Task: estimate the PBEsol+DMFT result for FeCoNi6 (Cmcm, orthorhombic).
Answer: maximum long-time d-shell magnetic moment in the paramagnetic phase 2.541 μB and maximum instantaneous local moment of a d shell 2.761 μB

Task: estimate the r²SCAN+rVV10 result for GaBN2 (P3m1, trigonal).
Answer: volume 12 A^3/atom

Q: What does GAM give for TaPtSi (Pnma, orthorhombic)?
A: The volume is 15 A^3/atom.

Task: estimate the GLLB-SC result for AsS2 (C2/m).
Answer: computed band gap 1.7 eV